Calculated properties

1. amorphous-phase InGaZnO4, O atom (bonded to 3 Ga; 2.76 Å from the defect) at an O vacancy holding one H (charge -1; as H on metal; the missing O was bonded to 1 In and 2 Ga; nearest metals Ga at 1.5 Å, Zn at 1.6 Å, Zn at 2.3 Å, Ga at 2.5 Å and Ga at 3.0 Å): HSE06 on r2SCAN geometries (remark: such values missed their lab check; a learned potential made the glass; metals trap two of the electrons, and in HSE06 such forms are almost never as stable as charge +1) quadrupole coupling C_Q of ¹⁷O 5.18 MHz